1. Au1 Cu1 Ge1 Mn1 Se4 (I-4, No. 82): LDA (remark: doubtful: it includes the strain energy of another functional's geometry) mixing energy relative to Cu2MnGeSe4 and Au2MnGeSe4 in the I-42m structure -1.462 meV atom⁻¹